Computed values

[r2SCAN+rVV10] Sr2InGaN (P2_1/m): EFG tensor eigenvalue Vzz for In = -15.6 ×10²¹ V/m², EFG asymmetry (In) = 0.90, In quadrupolar coupling constant CQ (absolute value) = 291 MHz, highest ν_NQR(In) = 45.1 MHz, EFG tensor eigenvalue Vzz for Ga = -14.9 ×10²¹ V/m², EFG asymmetry (Ga) = 0.54
[r2SCAN+U+rVV10] CaMn5I12 (C2/m): average Bader charge of Ca = 1.50 e, average Bader charge of Mn = 1.22 e, average Bader charge of I = -0.63 e
[r2SCAN+U+rVV10] Tl6CoCl8 (R-3m): n(Tl 6s) per atom summed over filled states = 1.9, band center ε_6s − E_VBM of occupied Tl states = -3.56 eV, n(Tl 6p) per atom summed over filled states = 0.8, n(Co 3d) per atom summed over filled states = 7.2, band center ε_3d − E_VBM of occupied Co states = -3.61 eV, n(Cl 3p) per atom summed over filled states = 5.5
[DFT-HSE06] Gd2GePo (R-3m): calculated electronic band gap = 0.0 eV
[DFT-r2SCAN] Au4Ge (Cmmm): DOS at EF = 0.34 per eV per atom
[r2SCAN shifted to the HSE06 gap] Cs3DyF6 (C2/m) (remark: 4f levels left out): direct absorption edge (α = 1 μm⁻¹) = 8.33 eV, calculated excess of the optical onset over the energy gap = 0.21 eV, direct absorption edge (α = 10 μm⁻¹) = 9.45 eV, α_dir(589 nm) = 0.00 per μm, ideal PCE at 0.5 μm absorber thickness (direct transitions only) = 0.0 %
[r2SCAN+U] Cs2Cu2Si8O19 (P2_1/m): n(O 2p) per atom summed over filled states = 5.2, band center ε_2p − E_VBM of occupied O states = -3.32 eV
[DFT-r2SCAN] Nb3WMn4 (Pmmm): L* (CIELAB colour) = 84, a* (CIELAB colour) = -1, CIELAB b* = 3, CIELAB chroma C* = 3